First-principles data

| formula | space group | theory | bulk modulus [GPa] |
|---|---|---|---|
| MnCo2Al | #131 | PET-OMat-S (machine-learned potential) | 191 |